{"formula": "interstitial Ru in amorphous Zn2SiO4", "case": "average of the lowest-energy sites of the cells", "xc": "r2SCAN+rVV10 on r2SCAN geometries", "remark": "not checked against measurements; a learned potential made the glass", "(+3/+4) defect level above the top of the valence band [eV]": 0.45, "(+2/+3) defect level above the top of the valence band [eV]": 1.18, "(+1/+2) defect level above the top of the valence band [eV]": 1.49, "(0/+1) defect level above the top of the valence band [eV]": 2.24}
{"formula": "two-atom system of uncharged Si and Tl in free space", "case": "classical trajectories on the repulsive branch of the lowest potential curve found, at the stated c.m. energy", "xc": "scalar-relativistic Hartree-Fock", "remark": "not checked against measurements", "momentum-transfer cross section at 100 eV [Å²]": 4.23, "momentum-transfer cross section at 300 eV [Å²]": 2.61, "momentum-transfer cross section at 1000 eV [Å²]": 1.38, "momentum-transfer cross section at 3000 eV [Å²]": 0.689}
{"formula": "W vacancy in a stack of orthorhombic Hf0.5Zr0.5O2 between W(001) electrodes with 6.0 more O per nm²", "case": "at interface 1 in the electrode's terminating plane, bound to 2 O + 6 W, defect density 7.5×10¹³ per cm²", "xc": "HSE06", "remark": "one site in one model; includes another atom's leaving its site; includes a wider rearrangement of the stack; a hybrid's energy for a metal is a doubtful reference; not checked against measurements", "formation energy at the electrode's Fermi level (against bcc W) [eV]": 1.19}
{"formula": "InAs", "sg": "F-43m", "case": "B on In's site at the coherent twin boundary on (111), a rotation twin, charge 0", "xc": "r2SCAN", "remark": "not checked against measurements", "segregation energy at the site closest to the fault plane (negative = bound) [eV]": 0.049, "E_seg at the most stable site near the fault, negative for binding [eV]": -0.017, "Δγ per 1% of sites (dilute random solution estimate) [mJ/m²]": 0.1}
{"formula": "decomposition of adsorbed SiH(CH3)2 to adsorbed SiHCH3 and adsorbed CH3 on the Ru(0001) surface", "xc": "RPBE//rev-vdW-DF2", "remark": "not checked against measurements; a bond is so stretched that an adsorbate may be little more than its pieces", "reaction energy with each species adsorbed separately [eV]": -0.34}
{"formula": "SiFI3 adsorbed on Co/Si-terminated CoSi(100)", "xc": "r2SCAN+rVV10//rev-vdW-DF2", "remark": "the same calculation in rev-vdW-DF2 missed its lab check; the slab's lower magnetic state isn't used", "E_ads (negative if bound) [eV]": -3.00, "reaction energy of formation from gaseous HF, SiH4, HI and H2 [eV]": -6.32}
{"formula": "Al3Sc", "sg": "Pm-3m", "case": "self-supporting film (orientation (111), thickness 1.18 nm), 5 monolayers, 300 K, transport along [1-21]", "xc": "PBEsol on rescaled r2SCAN geometries", "remark": "not checked against measurements", "ballistic conductance per width G/W at -0.2 eV relative to the Fermi level [G₀/nm]": 6.50, "ballistic conductance per width G/W at -0.1 eV relative to the Fermi level [G₀/nm]": 5.14, "ballistic conductance per width G/W at +0.1 eV relative to the Fermi level [G₀/nm]": 5.94, "ballistic conductance per width G/W at +0.2 eV relative to the Fermi level [G₀/nm]": 6.38}
{"formula": "amorphous HfO2 with 6.7×10¹⁴ OH/cm²", "case": "full inhibitor layer of methanesulfonic acid (bound by MeSO3H + OH* → CH3SO3* + H2O), grafting density 4.2 molecules/nm², 1.19 nm² simulation cell", "xc": "optB88-vdW//r2SCAN+rVV10", "remark": "r2SCAN+rVV10 missed its lab check on layers' densities and losses; one patch of a glass that a learned potential made", "mean ΔE_r per molecule [eV]": -0.96, "reaction energy for refilling the vacancy left by the most weakly bound molecule [eV]": -0.36}
{"formula": "cyclo[CH2CH2CH2CH2CH2] adsorbed on Al-terminated RuAl(100)", "xc": "rev-vdW-DF2", "ΔZPVE on adsorption [eV]": -0.02, "Bader charge on the adsorbate (net) [e]": -0.11, "work function change upon adsorption at one adsorbate per 1.07 nm² [eV]": -0.28, "highest-frequency harmonic mode of the adsorbate [1/cm]": 2994}
{"formula": "SiHOCH(CH3)2* dissociation to CH3CH(CH3)O* + SiH* on Si-terminated TiSi2 (C54) (111)", "xc": "harmonic transition-state theory on rev-vdW-DF2", "remark": "this method missed its lab check on barriers", "log10 of the forward rate constant in s⁻¹ at 200 °C": 6.2, "log10 of the forward rate constant in s⁻¹ at 300 °C": 7.2, "log10 of the forward rate constant in s⁻¹ at 400 °C": 7.9, "log10 of the reverse rate coefficient in s⁻¹ per surface site at 300 °C, for unit coverages of the reacting species": 8.6}
{"formula": "HNEt2 adsorbed on bare Rh(111)", "case": "molecular adsorbate, areal density 1.01 nm⁻²", "xc": "r2SCAN+rVV10", "shortest bond length between an N atom of the adsorbate and an Rh atom of the surface [angstrom]": 2.16, "largest change in C–N bond distance upon adsorption [angstrom]": 0.034, "largest change in C–H bond distance upon adsorption [angstrom]": -0.013}
{"formula": "4H-SiC", "sg": "P6_3mc", "case": "copper substitutional on silicon, 4H polytype, charge +1, spin 1, on the hexagonal site of Si, about C1 symmetry, nucleus: C with 3 Si at 1.88 to 1.90 Å and 1 Cu at 2.02 Å, 3.27 Å from the atom with the most spin", "xc": "r2SCAN on HSE06 geometries", "N↑ − N↓ in the atom's Voronoi cell [electrons]": 0.108}